At the r²SCAN+rVV10 level, a surface Mo atom (bonded to 10 Mo, and to F of the adsorbate; 1.1 Å below the adsorbate-free surface's top heavy atom) beside reacted MoF6 (split into F4Mo (on Mo and O) and 2 × F (on Mo)) on O-covered Mo(110) (0.50 ML, threefold sites, 2×1) (surface concentration Γ = 0.89 nm⁻²) (remark: other products may be lower) shows a lower end of the Mo–Mo bond-length range of 2.50 Å, an upper end of the Mo–Mo bond-length range of 3.27 Å and a Mo–F(ads) bond length of 2.02 Å.